Computed values

We ran HSE06 at r²SCAN's lattice on Si on C's site next to Si on C's site in 4H-SiC (P63mc) (4H polytype, charge +1, Cs symmetry, local vibrational mode: the 3rd highest of 3, in a phonon gap) (remark: its lab check passed, but had no case like this) and found that its harmonic wavenumber is 650 cm-1.

We ran RPBE at r²SCAN's lattice on B on Ga's site next to interstitial H in zinc-blende GaAs (F-43m) (charge -1, C3v symmetry, local vibrational mode: the highest of 4, mainly a stretch of B-H) and found that its harmonic wavenumber (64-site cell, one k-point) is 2393 cm-1.

We ran r²SCAN+rVV10 on a loss peak (mostly the O-H stretch of weakly hydrogen-bonded OH bonded to Si; the higher in wavenumber of 2 such) in the infrared difference spectrum (after less before, reacting groups only, field normal to the surface, 20 cm-1 line width) of the step O-H* + RuCpEt(CO)2 → O-Ru(C5H5)(CO)2* + C2H6 on α-cristobalite SiO2(101) with 4.9 single silanols per nm² (1.6 nm² cell) (remark: such values missed their lab check in r2SCAN+rVV10; the product may have lower forms) and found that its harmonic wavenumber is 3773 cm-1.

When the band of the C-H stretch of CH3 bonded to C (the higher in wavenumber of 2 such; one mode per cell) at the reacting site after the step ZnEt2 → ZnEt* + Et* on bare Mo(110) (1.1 nm² cell) is calculated with rev-vdW-DF2 (remark: such values missed their lab check in r2SCAN+rVV10; the product may have lower forms), the harmonic wavenumber is 2963 cm-1.

We ran RPBE at r²SCAN's lattice on silicon substituting for aluminum complexed with nitrogen substituting for oxygen in corundum (alumina) (charge -2, C1 symmetry, local vibrational mode: the only one, shared by the defect's N and Si) (remark: its lab check passed, but had no case like this) and found that its harmonic wavenumber is 985 cm-1.

When a hydrogen interstitial complexed with zinc substituting for copper in cubic cuprous oxide (Pn3̄m, #224) (charge 0, C1 but nearly Cs symmetry, local vibrational mode: the 3rd highest of 3, in a phonon gap) is calculated with PBEsol at r²SCAN's lattice (remark: its lab check passed, but had no case like this; the structure may be metastable in r2SCAN; may lie within the host's longitudinal optical band), the harmonic wavenumber is 383 cm-1.

When the band of the symmetric C-H stretch of CH3 bonded to O (2 modes per cell) at the reacting site after the step Si-H* + SiPh(OMe)3 → Si-SiPh(OMe)2* + MeOH on 2×1-reconstructed (100) face of silicon with one hydrogen atom chemisorbed on every dimer atom (1.2 nm² cell) is calculated with PBEsol (remark: the product may have lower forms), the harmonic wavenumber (intensity-weighted mean) is 2886 cm-1.

When the band of the Si-O stretch of O bonded to Si and two Y (one mode per cell) at the reacting site after the step O-H* + SiMe3(NMe2) → O-SiMe3* + HNMe2 on hydroxylated cubic bixbyite Y₂O₃(111) at a bridging OH coverage of 3.1 per nm² (1.9 nm² cell) is calculated with PBEsol (remark: such values missed their lab check in r2SCAN+rVV10; the product may have lower forms), the harmonic wavenumber is 926 cm-1.

When the band of the rock of CH3 bonded to Si (the lower in wavenumber of 2 such; 3 modes per cell) at the reacting site after the step SiMe3* → SiMe2* + Me* (earlier: SiMe3(NMe2) dissociates at its bond to NMe2) on adsorbate-free Al(111) (1.1 nm² cell) is calculated with PBEsol (remark: such values missed their lab check in r2SCAN+rVV10; the product may have lower forms), the harmonic wavenumber (intensity-weighted mean) is 719 cm-1.

We ran rev-vdW-DF2 on the band of the bend of OH bonded to two Zn (the higher in wavenumber of 2 such; one mode per cell) at the reacting site before the step O-H* + Si(OEt)4 → O-Si(OEt)3* + EtOH on amorphous InGaZnO₄ with 6.9 OH/nm² (1.2 nm² cell) (remark: such values missed their lab check in r2SCAN+rVV10; one small patch, and a learned potential made the glass) and found that its harmonic wavenumber is 711 cm-1.

When silicon substituting for gallium complexed with magnesium substituting for gallium in wurtzite gallium nitride (P6₃mc, #186) (charge 0, C1 symmetry, local vibrational mode: the 8th highest of 9, in a phonon gap) is calculated with r2SCAN (remark: its lab check passed, but had no case like this), the harmonic wavenumber is 400 cm-1 and the harmonic wavenumber (³⁰Si in place of ²⁸Si at the defect's Si) is 395 cm-1.

When the band of the torsion of CH3 bonded to N (mixed with the In-N stretch of N bonded to two C and In; skeletal bend at N bonded to two C and In; one mode per cell) at the reacting site after the step SiMe3(NMe2) → SiMe3* + NMe2* on bare InAs(110) (1.6 nm² cell) is calculated with PBEsol (remark: the product may have lower forms), the harmonic wavenumber is 287 cm-1.

When a missing selenium atom complexed with nitrogen substituting for selenium in 2H-tungsten diselenide (P6₃/mmc, #194) (2H polytype, at the measured lattice, charge 0, C1 but nearly C3v symmetry, local vibrational mode: the 2nd highest of 3) is calculated with r2SCAN, the harmonic wavenumber is 699 cm-1 and the harmonic wavenumber (¹⁵N in place of ¹⁴N at the defect's N) is 677 cm-1.

When the band of the antisymmetric deformation of CH3 bonded to Al and Rh (one mode per cell) at the reacting site after the step AlMe3 → AlMe2* + Me* on bare Rh(111) (1.0 nm² cell) is calculated with PBEsol (remark: such values missed their lab check in r2SCAN+rVV10; the product may have lower forms), the harmonic wavenumber is 1323 cm-1.

We ran r²SCAN+rVV10 on the band of the bend of OH bonded to two Hf (mixed with the symmetric Hf-O stretch of OH bonded to two Hf; the 6th highest in wavenumber of 6 such; 2 modes per cell) on amorphous HfO₂ with 6.7 OH/nm² (1.2 nm² cell) (remark: such values missed their lab check in r2SCAN+rVV10; one small patch, and a learned potential made the glass; less sure, as it couples to atoms that were held) and found that its harmonic wavenumber (intensity-weighted mean) is 465 cm-1 and its harmonic wavenumber with D in place of H is 379 cm-1.

When a missing phosphorus atom complexed with beryllium substituting for indium in zinc-blende indium phosphide (F4̄3m, #216) (charge +2, C3v symmetry, further mode above the host's phonon bands: the 2nd highest of 2 calculated, largest on a P with 4 In as neighbours) is calculated with r2SCAN (remark: the defect has a further local mode, which wasn't calculated; further local modes may be missing), the harmonic wavenumber is 355 cm-1.